{"compound": "Mg3Y3PtPd2", "space_group": "P-62m", "system": "(10-10) surface, 12.6 Å film", "method": "r²SCAN", "density of electronic states g(E) within roughly 0.2 eV on either side of the Fermi level [states/eV per atom]": 0.795}
{"compound": "Pt5Sn(0 1 0)", "space_group": "Cmmm, no. 65", "system": "film thickness 11.9 Å", "method": "PBEsol", "density of electronic states g(E) within roughly 0.2 eV on either side of the Fermi level [states/eV per atom]": 0.835}
{"compound": "SrLa3Zn2", "space_group": "P4/mmm", "system": "(101) surface, 14.5 Å film", "method": "HSEsol", "density of electronic states g(E) within roughly 0.2 eV on either side of the Fermi level [states/eV per atom]": 0.859}
{"compound": "PtCu2(11-20)", "space_group": "P-3m1, no. 164", "system": "film thickness 4.0 Å", "method": "HSE06", "density of electronic states g(E) within roughly 0.2 eV on either side of the Fermi level [states/eV per atom]": 0.447}
{"compound": "UCoP2", "space_group": "P4/nmm", "system": "(100) surface, 7.3 Å film", "method": "PBEsol", "density of electronic states g(E) within roughly 0.2 eV on either side of the Fermi level [states/eV per atom]": 1.683, "spin polarization near the Fermi level [%]": 52.12, "maximum site-projected spin moment [μ_B]": 1.270}
{"compound": "TiTa2Ru5Al2(1 0 1)", "space_group": "P4/mmm, no. 123", "system": "film thickness 12.1 Å", "method": "HSE06", "density of electronic states g(E) within roughly 0.2 eV on either side of the Fermi level [states/eV per atom]": 0.321}
{"compound": "InGa3AsSb3", "space_group": "Cm, no. 8", "method": "r²SCAN", "density of electronic states g(E) within roughly 0.2 eV on either side of the Fermi level [states/eV per atom]": 0.375}
{"compound": "Fe6Ga2Al(1 0 0)", "space_group": "C2/m, no. 12", "system": "film thickness 7.9 Å", "method": "r2SCAN+rVV10", "remark": "doubtful: the cells may differ in a second way, such as a distortion that only some of them made, so their differences needn't come from the stated change", "density of electronic states g(E) within roughly 0.2 eV on either side of the Fermi level [states/eV per atom]": 0.434, "spin polarization near the Fermi level [%]": -30.18}
{"compound": "Co2Pt2NiAl", "system": "(010) film, about 7 Å thick (on the ordered crystal's own axes), with Cu for the outermost Al", "method": "HSE06", "density of electronic states g(E) within roughly 0.2 eV on either side of the Fermi level [states/eV per atom]": 0.237, "spin polarization near the Fermi level [%]": -4.64, "maximum site-projected spin moment [μ_B]": 2.316}
{"compound": "Sr2Pt2In(0 1 0)", "space_group": "C2/c, no. 15", "system": "film thickness 8.9 Å", "method": "HSE06", "density of electronic states g(E) within roughly 0.2 eV on either side of the Fermi level [states/eV per atom]": 0.380}
{"compound": "VNi2Al3", "space_group": "P4/mmm, no. 123", "method": "PBEsol", "density of electronic states g(E) within roughly 0.2 eV on either side of the Fermi level [states/eV per atom]": 0.459}
{"compound": "Mg2AuAg(1 1 0)", "space_group": "Fm-3m, no. 225", "system": "film thickness 9.2 Å", "method": "PBEsol", "density of electronic states g(E) within roughly 0.2 eV on either side of the Fermi level [states/eV per atom]": 0.379}